Computed values

1. Ti₂InN MAX phase: SG4 lowest optical phonon at the zone centre (negative if imaginary) 67.53 cm⁻¹
2. Ba₂CaSnTe₄ (No. 10): PBEsol lowest optical phonon at the zone centre (negative if imaginary) 39.29 cm⁻¹, mean electronic relative permittivity 8.787, mean lattice thermal conductivity at 300 K 2.296 W/(m K), mean lattice thermal conductivity at 300 K with a single isotope of each element 2.316 W/(m K), long-wavelength refractive index (mean over directions) 2.964
3. ZrNi₂P₂ (No. 139), biaxial ε∥ = +1%, (100) plane: CHGNet 0.3.0 (machine-learned potential) lowest optical phonon at the zone centre (negative if imaginary) 46.22 cm⁻¹
4. D03 Fe₃Ge, -1.2% uniaxial deformation along [111]: MACE-MPA-0 (machine-learned potential) lowest optical phonon at the zone centre (negative if imaginary) 193.3 cm⁻¹
5. Sc2TiZn (P4/mmm): PBEsol lowest optical phonon at the zone centre (negative if imaginary) 145.3 cm⁻¹
6. PtRu₃ (No. 221): PET-OMat-S (machine-learned potential) lowest optical phonon at the zone centre (negative if imaginary) 111.9 cm⁻¹
7. Pt₂Cu₃ (No. 166), biaxial ε∥ = +2.4%, (0001) plane: MEAM (force field) lowest optical phonon at the zone centre (negative if imaginary) 48.38 cm⁻¹
8. ordered Na₀.₅Li₀.₅InTe₂ (No. 82): r²SCAN lowest optical phonon at the zone centre (negative if imaginary) 37.96 cm⁻¹